the aqueous cleavage of the Si-O bond of Si(OH)3-OCH3 (a cluster model of deposited SiO2) by HF with H3O⁺, 3 further explicit waters, etchant at 1 mol/L, its parts already together, associative path
functional: PBE0-D3(BJ)/SMD//B3LYP-D4
remark: this method missed its lab check; the change with temperature is unreliable
log₁₀(k_TST/s⁻¹) per bond (80 °C, [preassociated etchant] = 1 M): 2.5

gaseous Ti(NH2)4, name: tetraamidotitanium
functional: ωB97M-V without VV10//ωB97X-D3(BJ)
permanent dipole moment: 0.00 D

Mo(NH2)Cl3_ads + H_ads → Mo(NH2)Cl2_ads + HCl_ads on Mo2N(001) (β phase, Mo/N-terminated)
functional: rev-vdW-DF2
remark: this method puts whole depositions too far uphill
reaction energy for separately adsorbed reactants and products: 2.15 eV

wurtzite ZnO [P63mc], cobalt substitutional on zinc (CoZn), charge +1, spin 2, about Cs symmetry, nucleus: Co with 4 O at 1.86 to 1.89 Å, part of the defect and with the most spin
functional: r²SCAN on HSE06 geometries
site spin magnetisation (Voronoi-cell integration): 2.997 electrons

amorphous SiO2 with a surface OH density of 4.1 nm⁻², etch step (*O)SiF3 + SF4(g) → *OSF3 + SiF4(g) (SF4 breaking the last Si-O back bond; once the site has reacted with 2 HF), at the silicon atom originally bound to fluorine at 1.56, 1.57 and 1.57 Å and to oxygen at 1.60 Å, with the 1.60 Å bond being cleaved, 1.45 nm² slab model
functional: HSE06-D3(BJ)//r²SCAN+rVV10 with a CCSD(T) cluster correction
remark: not checked against measurements; a better way to the gas may need less; one patch of a glass that a learned potential made; one site of one small amorphous model; the surface is metastable, as it has a lower form
energy required to desorb the volatile reaction product: 0.39 eV

the aqueous cleavage of the Si-O bond of SiH-O at a corner of the cage Si4O6, whose other corners bear H (a cluster model of hydrogen silsesquioxane) by F⁻, 3 further explicit waters, etchant at 1 mol/L, associative path
functional: r²SCAN-D4/SMD//B3LYP-D4
remark: this method missed its lab check; rough, as its top isn't a saddle
Gibbs free energy barrier at 25 °C (largest rise from the reactants or any preceding minimum): 40.8 kJ/mol
log10 of the per-bond transition state theory rate in s⁻¹ at 25 °C in 1 M etchant: 5.7

amorphous InGaZnO4 (cooled at 3 K/ps), In atom (bonded to 6 O at 2.04 to 2.54 Å), defect-free, quenched sample 8
functional: LAK on r²SCAN geometries
remark: such values missed their lab check, which had only other elements; a learned potential made the glass
nuclear quadrupole interaction constant C_Q(¹¹⁵In): 362 MHz

ZB InP, phosphorus vacancy (VP), charge +2, spin 1/2, about C3v symmetry, nucleus: P with 4 In at 2.51 to 2.59 Å, 2.51 Å from the atom with the most spin, mean of 3 alike
functional: hybrid DFT (HSE06)
remark: this charge is never the stable one; the isotropic part lacks core polarization
isotropic component of the phosphorus-31 hyperfine tensor: 6.40 MHz
³¹P anisotropic hyperfine coupling constant b (A∥ = a + 2b): 6.36 MHz

hexagonal close-packed Ru, migration of the W_Ru–V_Ru pair, path: the lowest for long-range travel
functional: RPBE
activation barrier for hopping: 2.19 eV

HfV2H4 [I41/a], DFT-r2SCAN optimised crystal structure
functional: r²SCAN + Boltzmann transport with a constant relaxation time
remark: this method missed its lab check on Hall coefficients for a constant mean free path
295 K ordinary Hall coeff. (low field, B along a, − for electrons, + for holes): 0.167 ×10⁻¹⁰ m³/C
low-field ordinary RH (295 K, H ∥ c): -0.773 ×10⁻¹⁰ m³/C
orientationally averaged weak-field ordinary Hall coefficient at 295 K: -0.146 ×10⁻¹⁰ m³/C

MoSi2 [I4/mmm], In on Si's site at the stacking fault on (110), with a shift of 1/4[1-11]
functional: DFT (r2SCAN)
Bader charge of In at the site nearest the fault plane: 0.29 e
dNN(In), site closest to fault plane: 2.65 Å
Q_Bader(In), far from the fault: 0.29 e
distance between In and its closest neighboring atom, far from the fault: 2.643 Å
relaxation volume at a bulk-like site far from the fault plane: 9.4 Å^3

the gas-phase dissociative ionization e⁻ + SnCl2(NHMe2) → SnCl2 + HNMe2⁺ + 2 e⁻
functional: B2GP-PLYP-D3(BJ)//ωB97X-D3(BJ)
remark: not checked against measurements
thermochemical threshold at 0 K: 9.38 eV